| Formula | Symmetry | Case | Theory | Remark | Conduction-band effective mass [m_e] |
|---|---|---|---|---|---|
| TlGeI$_3$ | #11 | - | DFT-PBE | - | 0.37 |
| La$_3$AgSiS$_7$ | #173 | biaxially strained by -1% in the (0001) plane | PBE+D3(BJ) | - | 0.95 |
| PbCd2S2Se | P3m1 | - | DFT-r2SCAN | - | 0.76 |
| HfSnSi$_2$O$_8$ | #143 | under 4 GPa pressure | LAK | - | 0.72 |
| Al$_3$PAsSb | #156 | - | PBE+D2 | - | 0.15 |
| Pb$_6$W$_2$O$_{10}$Br$_3$Cl | #38 | [001] axis strained uniaxially by -1% | DFT-PBE | - | 1.59 |
| Sr$_2$BiNbO$_6$ | #25 | under 8 GPa pressure | DFT-PBEsol | doubtful | 1.36 |
| Sn$_3$GeSi$_2$N$_8$ | #6 | - | DFT-PBEsol | - | 0.24 |
| rutile-type calcium bromide | - | [110] axis strained uniaxially by +1% | rSCAN | - | 0.74 |
| InGaN$_2$ | #186 | under 4 GPa pressure | DFT-PBEsol | - | 0.08 |
| InGaPAs | #24 | [010] axis strained uniaxially by -1.5% | DFT (LDA) | doubtful: the gap is so narrow that the bands may be inverted | 0.03 |
| ScInAl$_2$O$_6$ | #146 | (10$\bar{1}$0) in-plane biaxial strain of +2%, no out-of-plane cell relaxation | DFT-PBEsol | - | 0.39 |